Computed values

| Formula | Space group | Method | Result |
|---|---|---|---|
| KNaCdO2 | C2/c, #15 | DFT-r2SCAN | field gradient Vzz (K) -2.50 ×10²¹ V/m²; field gradient's asymmetry (K) 0.84; quadrupole coupling size (K) 3.64 MHz; highest NQR line (K) 2.03 MHz; field gradient Vzz (Na) -1.74 ×10²¹ V/m²; field gradient's asymmetry (Na) 0.36 |
| HfPt6Sn | P4/mmm | DFT-HSE06 | calculated band gap 0.0 eV |
| V5Se8 | C2/m | DFT-HSE06 | calculated band gap 0.1 eV |
| NaTmP2O7 | C2, #5 | DFT-r2SCAN | distance to the next valence band 0.17 eV |
| Na2PbNiCl6 | R3 | r2SCAN+U+rVV10 | energy above hull 68 meV/atom; density 3.60 g/cm³; formation energy with spin-orbit coupling -1.466 eV/atom |
| Na2IrCuH6 | P-3m1, #164 | DFT-r2SCAN | mean Bader basin volume (Na) 10.0 Å³; mean Bader basin volume (Ir) 19.4 Å³; mean Bader basin volume (Cu) 18.7 Å³; mean Bader basin volume (H) 9.2 Å³ |
| hP12-WB2 | P63/mmc | DFT-r2SCAN | formation energy -0.3 eV/atom |
| AgInMoO5 | C2/c, #15 | r2SCAN shifted to the HSE06 gap | refractive index at long wavelengths 2.04; electronic permittivity 4.16; refractive index at 589 nm 2.11; birefringence at long wavelengths 0.096; birefringence at 589 nm 0.115; Abbe number 20 |
| Cs2PaF7 | C2/c, #15 | DFT-r2SCAN | bulk modulus 35 GPa |
| C9H9N3O5 | P-1, #2 | r2SCAN+rVV10 | electrons per atom (filled shells, C 2p) 2.7; band centre from the valence band top (filled shells, C 2p) -4.61 eV; electrons per atom (filled shells, H 1s) 0.7; band centre from the valence band top (filled shells, H 1s) -4.97 eV; electrons per atom (filled shells, O 2p) 4.4; band centre from the valence band top (filled shells, O 2p) -3.23 eV |
| Cs3TlW2S8 | P-3m1, #164 | DFT-HSE06 | calculated band gap 2.6 eV |
| Sr2Al2Si | C2/m, #12 | DFT-r2SCAN | interband ε2 (3 eV) 12; interband ε2 (5 eV) 5.2 |
| Cu2RhSeS2 | C2/m, #12 | DFT-r2SCAN | mean Bader charge (Cu) 0.53 e; mean Bader charge (Rh) 0.48 e; mean Bader charge (Se) -0.39 e; mean Bader charge (S) -0.57 e |
| cesium hexafluorostannate (Cs2SnF6) | P-3m1, #164 | DFT-r2SCAN | electron effective mass 0.68 m_e |
| CsCuRu2O8 | R-3 | DFT-r2SCAN | magnetic moment 0.2 μB/atom |
| Hf6O | P-31m | DFT-r2SCAN | states at the Fermi level per eV per atom of its element (Hf 5d) 0.46; states at the Fermi level per eV per atom of its element (O 2p) 0.021 |
| Cu3Cr4(PO4)6 | P-1, #2 | r2SCAN+U | energy above hull 2 meV/atom; density 4.06 g/cm³ |
| LiZnBr3 | P2_1/m, #11 | r2SCAN+rVV10 | electron mass within layers 0.36 m_e; electron density of states mass 0.39 m_e; effective density of conduction states at 300 K 6e+18 per cm³; distance to the next conduction band 0.48 eV; hole mass 2.1 m_e; hole mass within layers 2.4 m_e |
| Rb3LaBi2Te6 | C2/m | r2SCAN+rVV10 | nearest neighbours (Bi–Te) 3.16 Å; nearest neighbours (La–Te) 3.24 Å; nearest neighbours (Rb–Te) 3.60 Å |
| La2MgAu4Sn | P-3m1 | DFT-r2SCAN | states at Fermi level with spin-orbit coupling 0.77 per eV per atom |
| C11H16Cl2CuN4 | P-1, #2 | r2SCAN+rVV10 | electrons per atom (filled shells, N 2p) 3.3; band centre from the valence band top (filled shells, N 2p) -5.16 eV; electrons per atom (filled shells, H 1s) 0.6; band centre from the valence band top (filled shells, H 1s) -4.96 eV; electrons per atom (filled shells, Cu 3d) 9.3; band centre from the valence band top (filled shells, Cu 3d) -2.16 eV |
| SrFeNb2N4 | Cmcm, #63 | DFT-r2SCAN | formation energy -1.0 eV/atom |
| Sc2AgZn2 | P4/mbm | DFT-r2SCAN | absorption of a small sphere in water (400 to 700 nm) 25 μm²/μm³; absorption of a small sphere in water (700 to 1350 nm) 6.5 μm²/μm³ |
| Sr2MnGaO5 | Fmmm, #69 | r2SCAN+U shifted to the HSE06 gap | refractive index at 589 nm (along a) 2.03; refractive index at 589 nm (along b) 2.02; refractive index at 589 nm (along c) 1.93 |